Calculated properties

| formula | case | method | remark | standard Gibbs energy change at 25 °C [kJ/mol] |
|---|---|---|---|---|
| the aqueous conversion of [Zr(C5H8NO4)(OH)3(H2O)] (distorted octahedral, singlet, ligand bound by 2 carboxyl O, protonated at amine N) to [Zr(C5H7NO4)(OH)2(H2O)] (octahedral, singlet, ligand bound by 1 amine N and 2 carboxyl O) | balanced by liquid water; ligand, in any protonation state: L-glutamate | ωB97M-V/SMD//B3LYP-D4 with no outer waters | not checked against measurements | 0.2 |